Simulation summary

## product complex of the gas-phase protolysis ScCp3 + HCl → ScCp2Cl + CpH, 2S+1 = 1
ωB97X-D3(BJ) results
d(Sc–C) for the bond broken by the reaction: 2.93 angstrom
Mayer bond order (MBO) of the Sc–C bond cleaved during the reaction: 0.28
d(H–Cl) for the bond broken by the reaction: 2.89 angstrom
Mayer bond order (MBO) of the H–Cl bond cleaved during the reaction: 0.00
Sc-Cl bond distance (bond that forms during the reaction): 2.40 angstrom
MBO(Sc–Cl) for the bond formed during the reaction: 0.97

## organosilicate glass (SiCOH) with two methyl groups to three Si (modelled as Si27C18O45H54), one HF molecule, at one cell's lowest site, centred 2.37 Å from the nearest atom of the undisturbed glass, closest contact H to O 1.61 Å, at rest
r²SCAN+rVV10 results
remark: the glass is a bond-switching model
atoms-in-molecules (AIM) net molecular charge: -0.05 e
molecular bond distance d_mol: 0.961 angstrom
max. glass-atom displacement: 0.59 angstrom
strain energy of the glass network: 0.06 eV

## Mo-substitutional Hf in freestanding ML 2H-MoSe₂
rev-vdW-DF2 results
remark: a lower bound, as the guest's own compounds aren't counted; not checked against measurements
formation enthalpy of the neutral defect, ΔH_f(q = 0), Mo-rich, Hf chemical potential set by hcp Hf: -0.33 eV
formation enthalpy of the neutral defect, ΔH_f(q = 0), Se-rich, Hf chemical potential set by hcp Hf: -2.17 eV

## As vacancy close to the interface between Al₂O₃ and the cation-terminated (001) surface of In₀.₅Ga₀.₅As, interface 2: lower cation-terminated In₀.₅Ga₀.₅As(001) against Al₂O₃, depth in In₀.₅Ga₀.₅As: 1.9 Å, nearest neighbors of site: 2 Ga + 2 In
HSE06 hybrid DFT results
remark: one site in one model
total spin magnetisation in charge state +1: 0.00 Bohr magnetons
minimum cross-vacancy Ga-In distance, q = +1: 2.74 angstrom

## CCHCHCHC–NiSi(010) adsorption system (nickel/silicon surface termination, Miller indices in the b < a < c setting)
RPBE//rev-vdW-DF2 results
remark: the same calculation in rev-vdW-DF2 missed its lab check; the surface itself rearranges
formation energy w.r.t. CH₄(g) + H₂(g): 7.47 eV

## amorphous In-Ga-Zn oxide (In:Ga:Zn = 2:2:1), In atom (bonded to 6 O at 2.08 to 2.35 Å), defect-free, quenched sample 2
r²SCAN with semicore states results
remark: such values missed their lab check, which had only other elements; a learned potential made the glass; the sign means little, as η is near 1
C_Q(¹¹⁵In): -202 MHz

## AuTe₂Cl (space group Cmcm), at the r2SCAN equilibrium geometry, lattice constants ordered a < c < b
r2SCAN meta-GGA results
remark: without dispersion, so weakly bound layers or chains may lie too far apart; its Fermi surface is small, so slight doping could change this greatly
average carrier speed at the Fermi level: 4.96 ×10⁵ m/s

## oxygen vacancy near the a-HfO₂/a-SiO₂ interface, 0.6 Å into the amorphous HfO2 from interface 2, total charge +1, reaction: H in the O vacancy → the vacancy + H on a nearby anion
HISS results
remark: one path at one site in one model; an end point may not be fully relaxed; more than one step, with one saddle converged; the path dips below its start; not checked against measurements
activation energy of the forward reaction: 2.17 eV

## gaseous IrFCl3, name: trichlorofluoroiridium
ωB97X-D3(BJ) results
Hirshfeld atomic charge of Ir: 0.43 e
Hirshfeld atomic charge of F: -0.20 e
lowest Hirshfeld (stockholder) charge at any one chlorine centre: -0.08 e
most positive chlorine Hirshfeld atomic charge: -0.07 e
spin population (Hirshfeld) of the iridium atom: 1.94
spin population (Hirshfeld) of the fluorine atom: 0.19

## gaseous V(SiH3)3⁺, quartet, rearranged, cation of: tris(silyl)vanadium
ωB97X-D3(BJ) results
closest V-Si distance: 2.514 angstrom

## ordered Sc₀.₁₂₅Al₀.₈₇₅N (space group Cm), Ta at the Sc position, atomically ordered alloy
r2SCAN meta-GGA results
remark: the spin is unsure
N_unpaired (q = +2): 0.0
N_unpaired (q = +1): 1
N_unpaired (q = 0): 2
N_unpaired (q = -1): 3
Ta local moment for q = +1 (PAW sphere): 0.62 Bohr magnetons
Ta local moment for q = 0 (PAW sphere): 1.15 Bohr magnetons

## non-crystalline SiCN hydrogenated to 39 at.% H (cell formula Si₃₆N₂₂C₂₈H₅₄), one triplet O2 molecule, lowest-energy interstitial site of one cell, centre 2.89 Å from the nearest pristine host atom, shortest contact with the host O···H 2.73 Å
rev-vdW-DF2 on r²SCAN+rVV10 geometries results
remark: not checked against measurements; the glass is a bond-switching model; the search can miss sites where the gas takes an electron or reacts
energy of solution from the gas phase (negative if energetically favourable): -0.29 eV